Simulation summary

When a sheet of ordered HfTe₀.₅Se₀.₅S (biaxially strained in plane by +0.5%) is calculated with GGA-PBEsol, the electron affinity is 5.03 eV.
We ran GGA-PBE on a sheet of SrBrI (remark: doubtful) and found that its electron affinity is 2.25 eV.
We ran r²SCAN on a sheet of GeSSe (biaxially strained in plane by +0.8%) (remark: doubtful) and found that its electron affinity is 5.61 eV.
We ran r²SCAN on a sheet of ordered MoS₁.₅Se₀.₅ (remark: doubtful) and found that its electron affinity is 4.29 eV.
We ran HSE on a sheet of AsSbSeTe2 (remark: doubtful) and found that its electron affinity is 3.98 eV.
We ran LDA on a sheet of SnSeS (+1.5% biaxial strain in its plane) and found that its electron affinity is 5.59 eV.
When a sheet of PtSe2 (+1% uniaxial strain in its plane, at right angles to a shortest lattice vector) is calculated with HSE06@PBE, the electron affinity is 4.19 eV.
When a sheet of Ge2SbAlS5 (+0.8% biaxial strain in its plane) is calculated with HSE (remark: doubtful), the electron affinity is 4.06 eV.
When a sheet of BiSb₃Se₂Te₄ (uniaxial strain ε_yy = +0.8%, y in-plane and ⊥ shortest lattice vector) is calculated with r2SCAN+rVV10, the electron affinity is 4.31 eV.
When a sheet of Hf2ZrTiS8 is calculated with r²SCAN, the electron affinity is 5.56 eV.
We ran HSE on a sheet of MnBi2Te4 and found that its electron affinity is 3.76 eV.
We ran GGA-PBEsol on a sheet of chromium phosphorus tetrasulfide and found that its electron affinity is 4.99 eV.
We ran HSE06@PBE on a sheet of ordered Sn₀.₅Ge₀.₅Se and found that its electron affinity is 3.76 eV.
We ran HSE06+D3(BJ) on a sheet of Al₂NCl (biaxially strained in plane by +3%) and found that its electron affinity is 2.45 eV.
When a sheet of gallium monosulfide (biaxially strained in plane by +3.6%) is calculated with GGA-PBEsol, the electron affinity is 4.34 eV.
When a sheet of germanium(II) telluride is calculated with GGA-PBEsol, the electron affinity is 3.46 eV.
When a sheet of indium(II) selenide (biaxially strained in plane by +3%) is calculated with r²SCAN, the electron affinity is 3.74 eV.
When a sheet of ordered In₀.₅Ga₀.₅Se₀.₅Te₀.₅ is calculated with HSE (remark: doubtful), the electron affinity is 3.29 eV.
When a sheet of germanium monophosphide (biaxially strained in plane by +1.2%) is calculated with PW91, the electron affinity is 3.96 eV.
When a sheet of ZrSSe is calculated with optB88-vdW (remark: doubtful), the electron affinity is 5.33 eV.
When a sheet of BiSc₃Se₃Te₃ is calculated with GGA-PBEsol (remark: doubtful), the electron affinity is 4.94 eV.
When a sheet of GeSb2Te4 is calculated with r²SCAN (remark: doubtful), the electron affinity is 4.17 eV.
When a sheet of CoIrCl₆ is calculated with LDA, the electron affinity is 5.29 eV.
When a sheet of cadmium difluoride is calculated with PBE+D3, the electron affinity is 5.00 eV.
We ran GGA-PBEsol on a sheet of ZrSn2SSe5 (remark: doubtful) and found that its electron affinity is 5.65 eV.
When a sheet of lead(II) selenite (biaxially strained in plane by +1.5%) is calculated with GGA-PBEsol, the electron affinity is 2.34 eV.
We ran r²SCAN on a sheet of MoSSe (biaxially strained in plane by +3%) and found that its electron affinity is 4.65 eV.
When a sheet of GeBi2S2Te2 (+1.6% uniaxial strain in its plane, at right angles to a shortest lattice vector) is calculated with GGA-PBEsol (remark: doubtful), the electron affinity is 4.90 eV.
We ran PBE0@PBE on a sheet of Bi3SbSe2Te4 (-0.75% biaxial strain in its plane) (remark: doubtful) and found that its electron affinity is 4.14 eV.
When a sheet of Bi2S3 is calculated with LDA, the electron affinity is 5.48 eV.
When a sheet of moly disulfide is calculated with HSE, the electron affinity is 3.97 eV.
When a sheet of NaGaI₄ (at the lattice parameters of NaAlI₄) is calculated with r²SCAN, the electron affinity is 4.98 eV.